First-principles data

Calculations on CaPbSeO6 in P312 with WC (remark: doubtful: it includes the strain energy of another functional's geometry) yield a formation energy per atom of -1.30 eV per atom.
Calculations on MgCd₂Cu₂O₅ in Cm, #8 with DFT-r2SCAN (remark: not the ground state) yield a formation energy per atom of -1.25 eV per atom.
Calculations on Ba₂N₆BrCl in Pm, #6 with MS0 (remark: doubtful: it includes the strain energy of another functional's geometry) yield a formation energy per atom of -0.92 eV per atom.
With LAK, we obtain for NiPdSi₂ in Pmc2₁, #26 a formation energy per atom of -0.30 eV per atom.
With BEEF-vdW, we obtain for Pb₃Se₂Te in P2/m, #10 (remark: doubtful: it includes the strain energy of another functional's geometry) a formation energy per atom of -0.51 eV per atom.
Calculations on MgTiH6 in R-3 with DFT (LDA) (remark: doubtful: it includes the strain energy of another functional's geometry) yield a formation energy per atom of 0.04 eV per atom.
With DFT (LDA), we obtain for CrAu₂Ni in I4̄m2, #119 (remark: doubtful: it includes the strain energy of another functional's geometry) a formation energy per atom of 0.20 eV per atom.
With DFT (LDA), we obtain for PdCoSn in P4/nmm (remark: doubtful: it includes the strain energy of another functional's geometry) a formation energy per atom of -0.09 eV per atom.